DFT-r2SCAN run on Be₂Al₂O₅ in #20 finished: shear modulus of elasticity = 147 GPa, modulus of elasticity = 359 GPa
DFT-r2SCAN run on TaNiIr in #62 finished: shear modulus of elasticity = 100 GPa, modulus of elasticity = 268 GPa
r2SCAN+U run on K2FeO4 in Pnma finished: shear modulus of elasticity = 16 GPa, modulus of elasticity = 40 GPa
DFT-r2SCAN run on Zr₅Pb₃ in #193 finished: shear modulus of elasticity = 44.7 GPa, modulus of elasticity = 117 GPa
DFT-r2SCAN run on Ga₅Sb₄P in #82 finished: shear modulus of elasticity = 38 GPa, modulus of elasticity = 95 GPa
DFT-r2SCAN run on ZnAu2SnS4 in C2/m finished: shear modulus of elasticity = 18 GPa, modulus of elasticity = 50 GPa
DFT-r2SCAN run on SrTa₄O₈ in #25 finished: shear modulus of elasticity = 113 GPa, modulus of elasticity = 282 GPa
r2SCAN+rVV10 run on SrCa₃Al₂Ge₂O₁₂ in #160 finished: shear modulus of elasticity = 115 GPa, modulus of elasticity = 287 GPa